[rev-vdW-DF2//r²SCAN+rVV10] FeCl2 (10-14), reaction Fe(hfac)* + Cl* + Hhfac(g) → Fe(hfac)2* + HCl(g) at a top Fe atom (originally bonded to 5 Cl), 1.50 nm² cell (remark: not checked against measurements; its electronic state is in doubt): reaction energy of the ligand's uptake = 0.13 eV